TeO3(21-31) surface [R-3c] by DFT (r2SCAN) -> surface energy 1.3 J/m²
ScAuO2 [R-3m] by DFT (r2SCAN) -> average volume per atom 14 Å3/atom
HgZrS2 [P-3m1] by rev-vdW-DF2 -> net spin moment 0.0 μB per atom
BaGaBi2 [I4/mmm] by r2SCAN+rVV10 -> net spin moment 0.0 μB per atom
Cu2AgPS4(010) surface [Pmn2_1] by r2SCAN+rVV10 -> surface energy 0.4 J/m²
Na2ZrTe3 [C2/m] by hybrid DFT (HSE06) -> κL along a at 300 K (HSE06, BTE) 0.86 W/m·K, BTE-calculated LTC along the b axis at 300 K using HSE06 0.72 W/m·K, HSE06 κph(300 K) along the crystallographic c axis from the Peierls–Boltzmann equation 0.56 W/m·K, phonon MFP at 50% of cumulative κL at 300 K from the HSE06 Boltzmann transport equation 9.1 nm, average lattice thermal conductivity without isotope scattering at 300 K from the Boltzmann transport equation using HSE06 0.70 W/m·K, Γ_4ph/Γ_total of heat-carrying modes (300 K, BTE, HSE06) 14.5 %
RuBa2O5 [I4mm] by DFT (r2SCAN) -> shear modulus 22 GPa, E 59 GPa
Zn3CdS4 [Pmn2_1] by derived from AMSET without the carriers' screening of phonons (r2SCAN's bands fitted to HSE06's, with spin-orbit coupling), and from the phonons' Boltzmann equation (r2SCAN) -> figure of merit zT at 600 K and optimal hole doping, with κl scaled from its 300 K value 0.099
AlSc3B4 [Pmmm] by DFT (r2SCAN) -> average volume per atom 12 Å3/atom
Zn4Te3S [Pmn2_1] by DFT (r2SCAN) -> average volume per atom 26 Å3/atom
wolframite-type WMnO4, temperature: 300 by Boltzmann equation in PET-OMat, on a structure that the potential relaxed and DFT didn't (remark: without scattering by spins) -> Tr(κL)/3 at 300 K (BTE, ML interatomic potential) 5.26 W/m·K, lattice thermal conductivity (LTC) along the highest-LTC direction, MLFF-based BTE, 300 K 7.40 W/m·K, lattice thermal conductivity along the least conductive direction at 300 K (BTE, machine-learned potential) 3.86 W/m·K, ratio of maximum to minimum directional lattice thermal conductivity at 300 K from the Boltzmann transport equation with a machine learning interatomic potential 1.92, average lattice thermal conductivity without isotope scattering at 300 K from the Boltzmann transport equation with a machine-learned interatomic potential 5.27 W/m·K, MLIP lattice thermal conductivity in the a direction at 300 K from the phonon BTE 4.52 W/m·K
Ga2NiLu [Cmcm] by DFT (r2SCAN) -> mass density 9.55 g cm⁻³, energy relative to competing phases -43 meV/atom, cohesive energy 4.35 eV per atom, density of states at the Fermi level 0.33 per eV per atom
Au2SrSb2 [P2_1/m] by phonons alone in PBEsol, at 300 K, with spin-orbit coupling -> ρph(300 K) with SOC 50.70 μΩ-cm, conduction-electron mean free path at 300 K with spin-orbit effects included 5.8 nm
Ru2NbSc [Fm-3m] by DFT (r2SCAN) -> ΔHf -0.6 eV per atom
MgLaSrSbO6 [Pc] by DFT (r2SCAN) -> mass density 6.14 g cm⁻³, energy relative to competing phases -41 meV/atom, cohesive energy 5.57 eV per atom
Pr6MoO12 [R-3] by hybrid DFT (HSE06) (remark: 4f levels left out) -> calculated E_gap 3.5 eV